{"formula": "orthorhombic GaNi4La", "sg": "Cmmm, No. 65", "xc": "HSE12s+SOC", "calculated band gap [eV]": 0.00}
{"formula": "triclinic MnGeF6", "sg": "P-1, No. 2", "xc": "HSE06 hybrid DFT", "calculated band gap [eV]": 5.17}
{"formula": "monoclinic In3NPSb", "sg": "Cm, No. 8", "xc": "r2SCAN meta-GGA", "calculated band gap [eV]": 0.00}
{"formula": "rhombohedral BaTiO3", "sg": "R3m", "case": "+1.6% biaxial strain in the (11-20) plane", "xc": "BEEF-vdW", "calculated band gap [eV]": 2.75, "experimental value": "unstrained BaTiO3 (tetragonal, P4mm): band gap = 3.3 eV"}
{"formula": "trigonal Mn3MoGe2C2", "sg": "P3m1, No. 156", "xc": "r2SCAN meta-GGA", "calculated band gap [eV]": 0.00}
{"formula": "monoclinic Bi2Ag2S3Se", "sg": "C2, No. 5", "case": "on the lattice of Ag2Tl2S3Se", "xc": "WC", "calculated band gap [eV]": 0.34}
{"formula": "rhombohedral HgCd3Te4", "sg": "R3m, No. 160", "xc": "AM05", "calculated band gap [eV]": 0.43, "experimental value": "Cd0.75Hg0.25Te (alloy, F-43m): optical gap = 1.03 eV (film, electrodeposited, annealed at 300 C, optical absorption)"}
{"formula": "orthorhombic Zn4SSe2Te", "sg": "Pmm2, No. 25", "xc": "DFT-LDA", "calculated band gap [eV]": 0.85}